Computed values

compound, symmetry, functional, remark, mixing enthalpy with respect to P4/mmm TaAu and P4/mmm TaAg [meV/atom]
Ta3AgAu2, C2/m, RPA@r2SCAN, doubtful: it includes the strain energy of another functional's geometry, -23.10